HSE06 ΔSCF on r²SCAN geometries gives a titanium atom occupying a magnesium lattice site in magnesium oxide MgO (charge +2, atom: Mg with 6 O at 2.05 to 2.15 Å, 3.0 Å from the defect) (remark: such values missed their lab check, which had only other elements; the frozen core may make Mg's shifts 10 to 20% too large) a Mg 2p BE shift vs. pristine crystal of 0.83 eV.